ThOF2 [Pmmn] / HSE06 / computed band gap 6.50 eV
VMoSb4 [Cm] / TM / formation energy -0.19 eV per atom